DFT results

Ta3NbC2N2 (P-6m2) was studied in PET-OMat-S (machine-learned potential), where its compression modulus equals 299 GPa.
Within LDA, the (110) surface plane of Ga2PSb (I-42d) (film thickness 16.3 Å) is found to have an EA of 4.30 eV.
Within HSE06, a neutral vacant tellurium site (VTe) (site 7 of 7) in Pb4Cd2SnTe7 (lead cadmium tin telluride) (Cm) (vs. pure elements, 42 atoms/cell) (remark: doubtful: it includes the strain energy of another functional's geometry) is found to have a formation energy of 2.23 eV.
Within PBEsol, the (10-11) surface plane of V-Mo compound V2Mo3 (R-3m) (film thickness 3.6 Å) is found to have a density of states within about 0.2 eV of the Fermi energy of 1.583 states/eV per atom.
Within r²SCAN+rVV10, ScGaAl8N10 (scandium gallium aluminum nitride) (C2/m) (remark: doubtful) is found to have an electron effective mass m* of 0.73 m_0.
the Mg-Hf-Zr-Pb compound Mg8Hf3ZrPb4 (I4/mmm) was studied in PBEsol, where its compression modulus equals 68 GPa.
A substitutional sulfur impurity at the nitrogen site (SN) (next to 1 C) in alpha-cobalt(II) dicyanamide (1 out of 24) was studied in HISS, where its calculated largest eigenvalue gap in the neighborhood of the Fermi level equals 2.656 eV, its calculated ε(lowest unoccupied) − ε(highest occupied) equals 2.656 eV, its net spin magnetic moment per cell equals 5 μ_B and its largest local spin magnetic moment μ_spin equals 1.329 μ_B.
A substitutional cadmium impurity at the indium site (CdIn) (4-fold site) in In5S8 (indium sulfide) (I-4m2) (1 out of 10) was studied in PBEsol, where its a equals 7.522 Å, its lattice constant c equals 10.72 Å, its average bond length at the dopant site (4 nearest neighbors) equals 2.506 Å and its change in cell volume per atom equals -0.016 %.
The (10-10) surface plane of CaAs (calcium arsenide) (P-62m) (film thickness 4.5 Å) was studied in LDA (remark: doubtful: it includes the strain energy of another functional's geometry), where its surface formation energy equals 1.00 J/m².
A substitutional cadmium impurity at the gold site (CdAu) (site 3 of 3) in Mg-Pd-Au compound MgPd2Au5 (Pbam) (1 out of 20) was studied in HSE06, where its density of states within about 0.4 eV of the Fermi energy equals 0.211 states/eV per atom.
Within PBEsol, a (101) slab of Mg-Sc-Ag compound MgSc4Ag (roughly 13 Å in thickness, outermost Sc sites occupied by Y) is found to have a vacuum work function of 3.06 eV.
The (100) surface plane of Ag-Cu compound Ag3Cu (P4/nmm) (film thickness 8.5 Å) was studied in HSE06, where its vacuum work function equals 4.17 eV.